reaction (CH3)3CN* + O* → CH3C(CH2)(CH3)N* + OH* on the Mo(321) surface / harmonic transition-state theory on rev-vdW-DF2 (remark: this method missed its lab check on barriers) / log₁₀(k1/s⁻¹), forward step, per site with θ = 1 for each adsorbed reactant, T = 200 °C -0.8 / log₁₀(k1/s⁻¹), forward step, per site with θ = 1 for each adsorbed reactant, T = 300 °C 1.4 / log₁₀(k1/s⁻¹), forward step, per site with θ = 1 for each adsorbed reactant, T = 400 °C 3.0 / 300 °C reverse rate constant per site at unit coverages, log10(k/s⁻¹) 2.4
freestanding (110)-oriented ZrO2 thin film 8 cation layers thick, cut from the ferroelectric orthorhombic Pca2_1 phase, c as polar axis, peroxo groups on both surfaces from 1 additional O per 37 Å² on each / r2SCAN+rVV10 (remark: not checked against measurements; rough) / triplet–singlet energy difference (positive when the singlet is lower) 3.5 eV
amorphous indium gallium zinc oxide with an atomic ratio of In:Ga:Zn = 1:1:4, Zn atom (bonded to 4 O; to 3 O without the defect; 3.87 Å from the defect) at an O vacancy holding one H (charge -1; as H on metal; the missing O was bonded to 1 In, 1 Ga and 2 Zn; nearest metals Zn at 1.6 Å, In at 1.6 Å, Zn at 2.1 Å, Zn at 2.4 Å and Ga at 2.9 Å) / HSE06 on r2SCAN geometries (remark: such values missed their lab check; a learned potential made the glass; it may ionize in a larger cell; metals trap two of the electrons, and in HSE06 such forms are almost never as stable as charge +1) / nuclear quadrupole coupling constant C_Q of ⁶⁷Zn 31.7 MHz
diamond cubic Si in Fd-3m, Ge-vacancy complex, charge +2, atom: Si with 3 Si at 2.35 to 2.38 Å and 1 Ge at 2.41 Å, 2.4 Å from the defect / r2SCAN ΔSCF (remark: such values missed their lab check; one k-point can split like atoms by about 0.3 eV; the frozen core may make Si's shifts 10 to 20% too large; less sure, as charge may have moved towards the hole) / Si 2p BE shift vs. pristine crystal 0.50 eV / final-state term of the Si 2p CLS (referenced to the defect-free bulk) -0.11 eV
SiC (4H polytype, (0001) surface, each top Si singly H-terminated), etch step (*C)3SiH + NF2(g) → (*C)3Si• + NHF2(g) (NF2• taking H), in-plane cell area of 0.98 nm² / RPBE//r2SCAN+rVV10 (remark: r2SCAN+rVV10 missed its lab check on barriers; on the hexagonally stacked one of this polytype's two terraces; semilocal DFT tends to lower or remove radicals' barriers) / forward barrier from the adsorbed state 0.76 eV / ETS (relative to separated reactants) 0.80 eV / backward activation energy Ea,b (adsorbed products as reference) 0.21 eV / maximum energy increase from any state to any later state along the reaction path, counting desorption 0.80 eV
amorphous In-Ga-O with In:Ga = 1:1, O atom (bonded to 2 In and 1 Ga; 2.82 Å from the defect) at an O vacancy holding two H (charge 0; as two H on metals; the missing O was bonded to 2 In and 1 Ga; nearest metals Ga at 1.9 Å, In at 2.1 Å, In at 2.2 Å, Ga at 3.6 Å and In at 3.7 Å) / LAK on r2SCAN geometries (remark: such values missed their lab check; a learned potential made the glass) / ¹⁷O quadrupole coupling C_Q (eQV_zz/h) 4.44 MHz
unimolecular gas-phase decomposition of SnCl(NH2)2 to SnCl(NH2) + NH2 / ωB97M-V//ωB97X-D3(BJ) (remark: not checked against measurements) / D_0 1.18 eV
Ru (0001), bare, reaction C4H7O2* → C4H7O* + O* at a full inhibitor layer of butanoic acid (bound by nPrCOOH → C4H7O2* + ½ H2; 6.3 per nm²), supercell area of 1.57 nm² / rev-vdW-DF2//r2SCAN+rVV10 (remark: r2SCAN+rVV10 missed its lab check on layers' densities and losses) / activation energy 1.34 eV
self-trapped holes (a peroxide at charge +2) in amorphous In-Ga-Zn oxide (In:Ga:Zn = 5:1:3), on atoms within a few Å of an O site at the top of the valence band, originally bonded to Zn at 1.90 Å, Zn at 1.94 Å, Zn at 1.95 Å, In at 2.64 Å / DD-PBE0 (remark: a learned potential made the glass; not checked against measurements, and a related check on crystals missed; a single hole may be bound too weakly; one site in one model) / effective correlation energy U_eff -0.44 eV
CH2CHCH* → C2H2* + CH2* on Cu(111) / harmonic transition-state theory on optB88-vdW//rev-vdW-DF2 (remark: the same calculation in rev-vdW-DF2 missed its lab check on barriers) / log10(kf/s⁻¹) at 200 °C -2.4 / log10(kf/s⁻¹) at 300 °C 0.3 / log10(kf/s⁻¹) at 400 °C 2.2 / 300 °C reverse rate constant per site at unit coverages, log10(k/s⁻¹) 8.1
ZnEt2 adsorbed on GaN(0001), with OH on three in four of the top Ga atoms and H2O on the rest, undissociated, 0.95 molecules/nm² / r2SCAN+rVV10 (remark: the slab has an unscreened polarization field; the surface is metastable, as it has a lower form) / E_def,surf 0.53 eV / E_def(adsorbate) 0.82 eV / interaction energy between the distorted adsorbate and distorted surface -2.01 eV / non-local van der Waals contribution to the adsorption energy -0.41 eV
*Al(CH3)2 + *RuCl2(CO)3 → *Al(CH3)2Cl + *RuCl(CO)3 on Al-terminated RuAl(100) / rev-vdW-DF2 (remark: this method missed its lab check; close to its periodic image, so may depend on the cell's size; no saddle, as the path falls straight to the products; the top lies below the separated reactants or products) / top of the proposed energy profile, referenced to the individually adsorbed reactants -0.11 eV
a-InGaZnO4, O atom (bonded to 1 In, 1 Ga and 2 Zn; 3.23 Å from the defect) at interstitial H (charge +1; as a hydroxyl; nearest metals Ga at 2.4 Å, Zn at 2.5 Å, Zn at 2.7 Å, Zn at 2.8 Å and Ga at 2.9 Å) / HSE06 on r2SCAN geometries (remark: such values missed their lab check; a learned potential made the glass; includes a lasting rearrangement of the glass) / ¹⁷O quadrupole coupling C_Q (eQV_zz/h) -3.28 MHz
B19 MoIr in Pmma, r2SCAN structure, axes b < a < c / r2SCAN+SOC + Boltzmann transport with a constant mean free path (remark: the same calculation in r2SCAN missed its lab check) / apparent charge-carrier density from the modulus of the mean Hall constant at 295 K 4.69 ×10²² cm⁻³ / μH(295 K) per nm of mean free path 1.81 cm²/(V s)
bare β-Si3N4(0001), surface Si atom (bonded to 3 N, and to Cl of the adsorbate; 0.2 Å below the adsorbate-free surface's top heavy atom) beside reacted SiMe3Cl (split into C3H8Si (on N and Si), H (on N) and Cl (on Si)), coverage 0.67 per nm² / HSE06 ΔSCF on r2SCAN+rVV10 geometries (remark: its lab check passed, but had no case like this; the surface is metastable, as it has a lower form; other products may be lower) / EB(Si 2p3/2) (adsorbate-free surface E_vac = 0, calibrated to one experimental line) 107.62 eV / Si 2p3/2 relative binding energy (substrate line set to zero) 0.81 eV
heavily nitrogen-doped 4H-SiC (P6_3mc) with 0.781% carbon-site substitution (3.8×10²⁰ cm⁻³), ordered array of neutral impurities on hexagonal (h) sites, 4 nearest-neighbor Si, pure host's r2SCAN lattice, local symmetry 3m, spin-orbit coupling neglected / r2SCAN meta-GGA (remark: not checked against measurements; another form is close in energy, and other methods may prefer it) / EF − E_CBM 0.192 eV
amorphous indium gallium zinc oxide with an atomic ratio of In:Ga:Zn = 1:1:2, In atom (bonded to 5 O at 2.06 to 2.17 Å), quenched sample no. 2, free of defects / r2SCAN meta-GGA (remark: such values missed their lab check, which had only other elements; a learned potential made the glass; the sign means little, as η is near 1) / ¹¹⁵In nuclear quadrupole coupling constant (C_Q) 132 MHz / EFG tensor asymmetry 0.92
gas-phase dissociative electron attachment e⁻ + PCl2(OiPr) → PCl2 + OiPr⁻ / r2SCAN-D4//ωB97X-D3(BJ) (remark: not checked against measurements) / reaction threshold energy from thermochemistry at 0 K 1.89 eV
SiO2 layer on the (110) surface of silicon, Si dangling bond (backed by two O and one Si) (charge +1; 1.0 Å into the amorphous SiO2 from the interface; nearest its centre are Si at 0.0 Å, O at 1.6 Å and O at 1.6 Å) in a stack / PBEsol on HSE06 geometries (remark: atoms' shifts narrowly missed their lab check; one small model of the interface) / defect-induced O 1s core-level binding-energy shift without final-state effects, for an individual atom 3.1 Å from the defect centre 0.64 eV / defect-induced O 1s core-level binding-energy shift without final-state effects, for an individual atom 3.4 Å from the defect centre 0.57 eV / change in Si 2p binding energy on introducing the defect (initial-state model, 2-atom average at 3.6 Å from the defect centre) 0.52 eV / defect-induced O 1s core-level binding-energy shift without final-state effects, for an individual atom 3.7 Å from the defect centre 0.57 eV / initial-state O 1s core-level shift (CLS) in binding energy due to the defect for a single atom at 3.8 Å from its centre (lower in value of 2 inequivalent sites there) 0.43 eV / defect-induced O 1s XPS binding energy shift in the initial-state approximation for the one atom of the higher-valued of 2 types located 3.8 Å from the center of the defect 0.53 eV
gaseous AlHMeCl, name: chlorohydrido(methyl)aluminium / r2SCAN-D4//ωB97X-D3(BJ) / ionization energy (adiabatic) 9.62 eV
amorphous Al2O3 with 7.2 OH/nm², reaction O-H* + MoO2Cl2 → O-MoO2Cl* + HCl at a full inhibitor layer of HCOOH (bound by HCOOH + OH* → CHO2* + H2O; 4.5 per nm²), less one molecule per cell,, 1.11 nm² supercell, gas pressure 10 Pa / transition-state theory on r2SCAN+rVV10 (remark: not checked against measurements; an unconfirmed saddle; one patch of a glass that a learned potential made; the slab has a lower form; with estimated vibrations) / Arrhenius activation energy of the surface reaction starting from the adsorbed state at 400 °C 1.10 eV / log10 of the prefactor of the reaction from the adsorbed state in s⁻¹ at 400 °C 13.2 / log10(k/s⁻¹) from the adsorbed state at 400 °C 5.0 / log10 kr (reverse reaction, kr in s⁻¹) at 400 °C 10.0 / lg of the reactive collision probability at the surface at 400 °C -6.6
wurtzite AlN, Si dopant on an Al site, charge 0, spin 1/2, about Cs symmetry, nucleus: Al with 4 N at 1.87 to 1.90 Å, 3.13 Å from the atom with the most spin, mean of 2 alike / HSE06 hybrid DFT (remark: this charge is never the stable one; the isotropic part lacks core polarization) / aluminum-27 A-tensor principal value closest to zero 24.5 MHz / ²⁷Al principal hyperfine constant Aii (middle in magnitude) 24.9 MHz / principal ²⁷Al hyperfine coupling of largest magnitude 29.3 MHz
cubic Y2O3 in Ia-3, B dopant on an Y site, 8a site, CN = 6 (O), d_avg = 2.28 Å / r2SCAN with HSE06 band edges + a polaron self-interaction correction (remark: such peaks were too low in GaN) / emission maximum assuming radiative electron capture by a center of charge +1 3.16 eV
decomposition of adsorbed BHOC(CF3)(CHC(CF3)(O)) to adsorbed hfac and BH on Rh(211), hfac: hexafluoroacetylacetonate / optB88-vdW//rev-vdW-DF2 (remark: not checked against measurements) / energy change of the surface reaction, each species adsorbed on its own 0.13 eV
tungsten substituted for one aluminum atom 2.7 Å beneath the aluminum-terminated (110) surface of gamma TiAl, Miller indices refer to the four-atom cell / BEEF-vdW on rescaled rev-vdW-DF2 geometries (remark: the same calculation in rev-vdW-DF2 missed its lab check on pure metals) / formation energy of substitutional W on the Al site (referenced to the elemental solids) 1.05 eV / impurity segregation energy, E(this site) − E(same site type 5.5 Å deep) 0.09 eV
gaseous HfBr4⁻, doublet, anion of: hafnium tetrabromide / ωB97X-D3(BJ) / zero point energy (ZPE) 0.073 eV / harmonic wavenumber of the lowest-frequency vibration 35 cm⁻¹ / maximum harmonic wavenumber ν̃_max 235 cm⁻¹
rock-salt phase of MgO, (001) epilayer on NbN with no strain relaxation, I4/mmm structure, pseudocubic coordinates with a ≤ b / DFT-LDA (remark: the same calculation in r2SCAN+rVV10 missed its lab check; r2SCAN+rVV10 missed a lab check of how strain shifts anatase's soft mode) / frequency of the a-polarised soft phonon 261 cm⁻¹ / soft-mode frequency ωs in the b direction 261 cm⁻¹ / ω_soft (E ∥ c) 511 cm⁻¹ / relative weight of the soft mode in the phonon part of the permittivity (E ∥ a) 1 / soft-mode dielectric strength normalised to the sum over all polar phonons (E ∥ b) 1 / soft-mode fraction of the ionic dielectric constant along c 1
monoclinic HfO2 in P21/c, H on O's site, threefold O site, charge -1, H relaxed off the site / r2SCAN meta-GGA / off-centre shift of hydrogen relative to the lattice site 0.50 angstrom
V_O in amorphous In-Ga-O (In:Ga = 1:2 at. ratio), 180-atom cell, configuration 6 / HSE06 hybrid DFT (remark: a learned potential made the glass; not checked against measurements; corrected for the glass's own relaxation) / percolation barrier for migration, referenced to the deepest site, charge +2 1.62 eV
amorphous MoO3, OH coverage 4.1 nm⁻² (native MoOx model), reaction O-H* + MoCl5 → O-MoCl4* + HCl at a full inhibitor layer of aniline (bound by aniline + OH* → C6H6N* + H2O; 2.7 per nm²), supercell area of 1.46 nm² / optB88-vdW//r2SCAN+rVV10 (remark: not checked against measurements; one patch of a glass that a learned potential made) / ΔE, separated reactants → separated products -0.93 eV
gas-phase reaction e + PbO → O⁺ + Pb + 2e / PBE0-D3(BJ)//ωB97X-D3(BJ) (remark: not checked against measurements; an atom's spin-orbit lowering may be too small) / reaction threshold energy from thermochemistry at 0 K 17.66 eV
gaseous SnMeF3, name: trifluoro(methyl)tin / ωB97M-V//ωB97X-D3(BJ) / Sn 5s character of the excess-electron orbital in the relaxed anion 32 % / Sn 5p character of the excess-electron orbital in the relaxed anion 31 % / F 2p character of the excess-electron orbital in the relaxed anion 22 % / C 2p character of the excess-electron orbital in the relaxed anion 7 % / excess-electron MO fraction outside the free atoms' occupied AO shells (optimized anion) 5 % / RMS orbital radius of the additional electron in the relaxed negative ion 1.9 angstrom